Simulation summary

r2SCAN ΔSCF on HSE06 geometries predicts that a Si atom (bonded to 4 O at 1.60 to 1.63 Å; 7.9 Å into the amorphous SiO2 from the interface) in a stack of SiO2 on Si(001) (model 4) (remark: atoms' shifts narrowly missed their lab check; one small model of the interface; the frozen core made Si's shifts 12% too large in test molecules; includes this model's interface dipole) has a silicon 2p binding energy minus its average over the interior of the Si layer of 4.22 eV.